Computed values

| crystal | symmetry | case | theory | remark | result |
|---|---|---|---|---|---|
| rhombohedral Mo$_{2}$S$_{2}$SeTe | R3m | - | r2SCANh | - | calculated largest energy gap near the Fermi level 0.898 eV; calculated E$_{gap}$ (HOMO-LUMO) 0.898 eV |
| monoclinic In$_{6}$P$_{2}$As$_{3}$Sb | P2/m | - | PBEsol | - | volume 22.7 Å3/atom |
| monoclinic copper sulfate | P2$_{1}$/m | freestanding sheet, number of layers: 3 | HISS | not the ground state | electron affinity 5.39 eV |
| cubic TaMn$_{2}$Si | Fm-3m | $\mathrm{Zn_{Si}}$ center, 1/8 substitution | HSE06 | doubtful: it includes the strain energy of another functional's geometry | energy of substitution 1.11 eV |
| orthorhombic Ru$_{3}$Ir | Pmmn | - | PBEsol | - | E$_{form}$ -0.05 eV per atom |
| hexagonal Sc$_{2}$Fe$_{3}$Al (10-10) surface | P6$_{3}$/mmc | 12.9 Å thick layer | HSE06 | - | calculated bandgap energy 0.00 eV |
| tetragonal CuAgIn$_{12}$Bi$_{2}$ | I4/mmm | - | GAM | - | volume 26.7 Å3/atom |
| trigonal Ru$_{2}$Co$_{5}$Cu$_{5}$ | P3m1 | - | PBEsol | - | density of states within about 0.4 eV of the Fermi energy 0.878 states/eV per atom; DOS spin polarization near E$_{F}$ -19.52 %; maximum site-projected spin moment 1.673 μ_B |